{"compound": "reaction Ni(Me-amd)2(g) + 3 chd(g) → Ni(s) + 3 C6H6(g) + 2 C2H4(g) + 4 HCN(g) + 6 H2(g)", "system": "Me-amd: N,N'-dimethylacetamidinate, chd: 1,3-cyclohexadiene", "method": "CCSD(T) with measured sublimation enthalpies", "ΔH_298K for the reaction [eV]": 4.60}